Computed values

When Al2NP (space group Cm) (-1% [100] uniaxial strain) is calculated with r2SCAN, the V/N is 15 Å³ per atom.

We ran PBEsol on AsAuCa (space group P-6m2) (+3% [1-100] uniaxial strain) (remark: without LO-TO splitting) and found that its highest Γ-point phonon frequency is 192 cm⁻¹.

When Cd3HgSSe2Te (space group Cm) is calculated with PBEsol, the V/N is 29 Å³ per atom.

When In2Rb (space group Imma) is calculated with PBEsol, the mean density of states in a window of roughly ±0.2 eV centred on EF is 0.659 states/eV per atom, the G_VRH is 11.04 GPa, the Young's modulus (Voigt–Reuss–Hill average) is 28.47 GPa, the Poisson's ratio (Voigt–Reuss–Hill average) is 0.290, the isotropic aggregate VP is 2.646 km s⁻¹ and the vt (polycrystal) is 1.440 km s⁻¹.

We ran r2SCAN on RuZnZr2 (space group P4/mmm) (remark: doubtful) and found that its avg. Fermi velocity vF is 3.748 10⁵ m/s.

We ran HSE12s on NiIn2 (space group I4/mcm) and found that its mean density of states in a window of roughly ±0.4 eV centred on EF is 0.349 states/eV per atom.

We ran PBEsol on Co2GaLiS4 (space group I-42m) and found that its formation energy from the elements is -0.6 eV per atom.

We ran HSE06 on Cu4V (space group C2/m) (remark: not the ground state) and found that its mean density of states in a window of roughly ±0.4 eV centred on EF is 0.236 states/eV per atom and its maximum local spin moment is 2.398 μB.

We ran PBEsol on Bi4La4Ni3Pt (space group P-43m) and found that its formation energy from the elements is -0.8 eV per atom.

We ran r2SCAN on BeHg3Te4 (space group P-4m2) and found that its ρ_calc is 7.289 g/cm^3, its mean distance to the closest neighbouring atom is 2.717 Å, its cell length a is 4.439 Å, its length of lattice vector c is 12.96 Å and its mean bond length between the Be site and its 4 nearest neighbours is 2.545 Å.

We ran r2SCAN+rVV10 on Li2Se2SnTe2Zn (space group C2) (remark: doubtful) and found that its conduction-band effective mass is 0.18 m_e.

When PtS6SnTi (space group R3) is calculated with vdW-DF-C09, the V/N is 20 Å³ per atom.

When Al2Cd2Te6Zn (space group P1) is calculated with PBEsol, the vt (polycrystal) is 1.689 km s⁻¹ and the elastic-constant Debye temperature TD is 176.8 K.

When CaF6Ti (space group Fm-3m) is calculated with SevenNet-l3i5+D3(BJ) (machine-learned potential), the formation energy from the elements is -3.7 eV per atom.

When Hf2In3NbTi6 (space group Cmmm) is calculated with r2SCAN+D3(BJ), the formation energy from the elements is -0.1 eV per atom.

We ran r2SCAN on Al2Cd3GaIr6 (space group Cmmm) and found that its mean density of states in a window of roughly ±0.4 eV centred on EF is 0.369 states/eV per atom, its max. Γ phonon freq. (computed cell) is 346.7 cm⁻¹ and its energy relative to the composition-weighted average of Ir2CdAl and Ir2CdGa in their P4/mmm forms is 0.984 meV atom⁻¹.

We ran HSE06 on NiPdW (space group Cmcm) and found that its calculated band gap is 0.0 eV.

When cubic CaF6Zr (space group Fm-3m) is calculated with HSE06, the calculated Eg^dir is 9.319 eV.

We ran optB86b-vdW on Ta2TiSi3C6 (space group P3m1) and found that its mean density of states in a window of roughly ±0.4 eV centred on EF is 0.314 states/eV per atom.

We ran r2SCAN on Cd3Hg2MgS3Te3 (space group P31m) and found that its conduction-band effective mass is 0.10 m_e.

We ran PBEsol on BiInRb2 (space group Cmcm) and found that its elastic-constant Debye temperature TD is 96.47 K.

We ran PBEsol on AgBaSn3 (space group I4mm) (in the BaCuSn3 lattice) (remark: without LO-TO splitting) and found that its highest Γ-point phonon frequency is 195 cm⁻¹.

We ran r2SCAN+SOC on ZrAgInSn (space group Pmmm) and found that its V/N is 21 Å³ per atom.

When HgSc8ZnZr2 (space group I4/mmm) (-2% [110] uniaxial strain) is calculated with HSE06, the calculated band gap is 0.0 eV.

We ran mBEEF on GeNi2PdPtSi (space group P4mm) and found that its mean density of states in a window of roughly ±0.4 eV centred on EF is 0.197 states/eV per atom.

We ran r2SCAN+rVV10 on AgSTl (space group P4/nmm) and found that its V/N is 23 Å³ per atom.

We ran PBEsol+DMFT on Rh4Cu (space group I4/m) and found that its largest paramagnetic-state d-shell local moment at long times is 0.129 μB, its highest instantaneous on-site magnetic moment of the d electrons is 1.299 μB and its quasiparticle mass enhancement factor m*/mb is 1.214.

We ran PBEsol+SOC on Ba2ZnGe (space group Fm-3m) and found that its formation energy from the elements is -0.4 eV per atom.

We ran HSE06+D3 on Cl4GeSi (space group Pmn2_1) ((100) plane strained biaxially by +2%) and found that its cell length a is 4.074 Å, its b is 6.930 Å, its length of lattice vector c is 13.41 Å, its ρ_calc is 2.127 g/cm^3, its mean distance to the closest neighbouring atom is 2.090 Å and its minimum distance from Ge to its nearest neighbors is 2.145 Å.

We ran PET-MAD-S 1.6 (machine-learned potential) on Pb3CaTe4 (space group Cmmm) and found that its formation energy from the elements is -0.9 eV per atom.

When FeNiPt (space group I4mm) ((110) plane strained biaxially by +0.8%) is calculated with MS1, the net spin moment is 1.3 μB/atom.

We ran MACE-MPA-0 (machine-learned potential) on BaLa4O9Sr2 (space group R3) and found that its bulk modulus K is 84 GPa.